Calculations on vacancy-compensated Zn-doped Pca2₁ HfO2, Zn on 9.38% of cation sites and vacancies on 4.69% of O sites (zero stress, single Hf29Zn3O61 SQS, single domain, axis 1 ∥ long axis, axis 3 ∥ P (fluorite reference)) with r2SCAN (remark: not checked against measurements) yield a piezoelectric coefficient d33 of -1.5 pm/V, a piezoelectric coefficient d31 of -0.2 pm/V, a piezoelectric coefficient d32 of -1.8 pm/V, a piezoelectric coefficient d15 of 1.4 pm/V, a piezoelectric coefficient d24 of 11.3 pm/V and a substrate-clamped piezoelectric response d33,f along c of -2.21 pm/V.